Calculated properties

CoPd<sub>4</sub>Cu in #123 | r²SCAN | magnetisation: 0.41 T | spin polarisation at Fermi level: -54 %